With r2SCAN+rVV10, we obtain for OsV2S6 [P6_3/mcm, no. 193] a magnetization M of 0.0 μB per atom.
With r2SCAN+rVV10, we obtain for Ag2HgZn2 [P4/mbm] a magnetization M of 0.0 μB per atom.
With r2SCAN+rVV10, we obtain for KBiTeSe [R3m] a magnetization M of 0.0 μB per atom.
With DFT-r2SCAN, we obtain for ZrBeP [P6_3/mmc, no. 194] a magnetization M of 0.0 μB per atom.
With r2SCAN+rVV10, we obtain for cubic antiperovskite Ca3GeO [Pm-3m] a magnetization M of 0.0 μB per atom.
With DFT-r2SCAN, we obtain for YMg3Hf12C4N12 [R-3m, no. 166] a magnetization M of 0.0 μB per atom.
With DFT-r2SCAN, we obtain for CsAgCuTaTe4 [Pma2] a magnetization M of 0.0 μB per atom.
Calculations on Mg2BeAl3 [P6_3/mmc, no. 194] with DFT-r2SCAN yield a magnetization M of 0.0 μB per atom.